First-principles data

- Fe5O8(110) (space group C2/m), slab thickness = 9.5 Å: DFT (r2SCAN) surface energy γ 0.90 J m⁻²
- CrMoAs2(010) (space group Pmc21), slab thickness = 12.5 Å: DFT (LDA) (remark: doubtful: it includes the strain energy of another functional's geometry) surface energy γ 2.56 J m⁻²
- CsZnBr3(001) (space group C2/m), slab thickness = 17.4 Å: DFT (r2SCAN) surface energy γ 0.07 J m⁻²
- Au2Cu2SnSb(100) (space group I4mm), slab thickness = 4.2 Å: DFT-PBEsol surface energy γ 0.84 J m⁻²
- MnGa2O4(110) (space group C2/m), slab thickness = 8.6 Å: N12 (remark: not the ground state; doubtful: it includes the strain energy of another functional's geometry) surface energy γ 0.82 J m⁻²
- Fe5Pt4Pd(110) (space group P2/m), slab thickness = 6.9 Å: EAM (force field) surface energy γ 2.63 J m⁻²
- Bi2O2Se(100) (space group C2/c), slab thickness = 8.3 Å: SevenNet-l3i5+D3(BJ) (machine-learned potential) surface energy γ 0.48 J m⁻²
- TiMnFeCo(110) (space group F-43m), slab thickness = 4.0 Å: SevenNet-0 (machine-learned potential) surface energy γ 1.75 J m⁻²
- Rh2In3(0001) (space group P-3m1), slab thickness = 5.5 Å: DFT (LDA) (remark: doubtful: it includes the strain energy of another functional's geometry) surface energy γ 1.20 J m⁻²
- TaNiGa(10-10) (space group P-62m), slab thickness = 21.7 Å: hybrid DFT (HSE06) (remark: doubtful: it includes the strain energy of another functional's geometry) surface energy γ 2.83 J m⁻²
- InAuNiSn (space group C2/m), (010) surface, 8.3 Å film: SOGGA (remark: doubtful: it includes the strain energy of another functional's geometry) surface energy γ 1.16 J m⁻²
- MgZn2(001) (space group C2/c), slab thickness = 12.1 Å: DFT-PBEsol surface energy γ 0.58 J m⁻²
- NaO (space group Immm), (100) surface, 12.5 Å film: MACE-MPA-0 (machine-learned potential) surface energy γ 0.53 J m⁻²
- ScNbN2 (space group P63/mmc), (11-20) surface, 7.6 Å film: mBEEF (remark: doubtful: it includes the strain energy of another functional's geometry) surface energy γ 2.88 J m⁻²
- Tl2SeCl2Br4 (space group I4/m), (101) surface, 5.8 Å film: MACE-MPA-0 (machine-learned potential) surface energy γ 0.04 J m⁻²
- BaIrSbO6 (space group P312), (11-20) surface, 10.6 Å film: HISS surface energy γ 0.97 J m⁻²